Computed values

1. Sc3PtGaAl2SnGe (space group Ima2): DFT-r2SCAN volume 18.5 Å³/atom
2. SrP2 (space group P2_1/m): DFT-PBEsol density 3.752 g/cm³, mean distance to the nearest neighbour 2.533 Å, lattice constant a 4.357 Å, lattice constant b 3.636 Å, lattice constant c 8.468 Å, β of the conventional cell 99.40 °
3. RbKHgSb (space group P-3m1): PET-OMAD-S (machine-learned potential) shear modulus (Hill average) 6.70 GPa, Young's modulus (Hill average) 17.51 GPa, energy relative to the P-6m2 structure -4.60 meV/atom, Poisson's ratio (Hill average) 0.308, longitudinal speed of sound in a polycrystal 2.172 km/s, transverse speed of sound in a polycrystal 1.145 km/s
4. RuZr5N5 (space group C2/m), +3% uniaxial strain along [100], other dimensions held: DFT-PBEsol (remark: doubtful) energy relative to the unstrained cell 11.41 meV/atom
5. FeCo5Li2 (space group I4/mmm): DFT-r2SCAN density of states within about 0.2 eV of the Fermi level 0.782 states/eV per atom, spin polarisation near the Fermi level -69.88 %, largest spin moment on one atom 2.745 μB
6. PbCO3 (space group Pmmn), at 4 GPa: DFT-HSE06 (remark: doubtful) hole mass (harmonic mean over directions) 2.510 m_e
7. BaSrZn6In (space group P-3m1), ordered P-3m1 structure with 0% unlike-atom pairs: r2SCAN+SOC (remark: doubtful: it includes the strain energy of another functional's geometry) energy relative to the P3m1 order -5.108 meV/atom
8. Ni6AlGaSi4 (space group P6/mmm): PET-OMat-S (machine-learned potential) energy of formation -0.47 eV/atom
9. Ni3AgIn4 (space group Im-3m), sheared by +0.75% between the [001] and [110] axes: DFT (LDA) density of states within about 0.2 eV of the Fermi level 0.393 states/eV per atom
10. TiFeGa (space group I4mm), cell parameters taken from VFeGa: HSEsol calculated band gap 0.00 eV
11. C2H4S2 (space group Pna2_1), sheared by +2.25% between the [010] and [100] axes: PBEsol+D3(BJ) (remark: doubtful: the cell may not be fully relaxed) calculated smallest direct gap 2.188 eV
12. LaTlSeTe (space group P-6m2): DFT-r2SCAN energy of formation -1.50 eV/atom
13. PbHg3STe3 (space group R3m): SevenNet-0 (machine-learned potential) (remark: without LO-TO splitting) top optical phonon 214 cm-1
14. SnGeO3 (space group R-3): rev-vdW-DF2 mean electron mass 0.91 m_e
15. Ta3VMn4Co8 (space group Pm-3m): AM05 density of states within about 0.4 eV of the Fermi level 0.887 states/eV per atom, spin polarisation near the Fermi level 7.93 %, largest spin moment on one atom 3.254 μB
16. TiGe2 (space group I4/mmm), cell parameters taken from MoGe2: OFR2 density of states within about 0.2 eV of the Fermi level 0.847 states/eV per atom, mean Fermi velocity 4.478 10⁵ m/s
17. KHfTe2 (space group R3m): TM calculated band gap 0.00 eV
18. Ba3SiF2 (space group Immm): PET-MAD-S 1.6 (machine-learned potential) energy of formation -2.07 eV/atom
19. PdRuF6 (space group P-3): DFT-PBEsol net moment 0.08 μB/atom
20. Ti8Co6PdPt (space group P2/m): DFT-r2SCAN bulk modulus 164 GPa
21. oxide argyrodite Li6PO5Br, +0.5% (001) biaxial strain: DFT-PBEsol volume 11.0 Å³/atom
22. NiAu5Ag2 (space group I4/mmm): SevenNet-0 (machine-learned potential) (remark: without LO-TO splitting) top optical phonon 137 cm-1
23. MgSnO3 (space group P4/mbm): DFT-r2SCAN volume 11.8 Å³/atom
24. Ag2HgSiS3Te (space group Cm): DFT-HSE06 energy of formation -0.35 eV/atom